First-principles data

We ran Stillinger-Weber (force field) on the (100) surface of HgZn4S3Se2 (Imm2) (7.9 Å film) and found that its surface formation energy is 0.96 J m-2.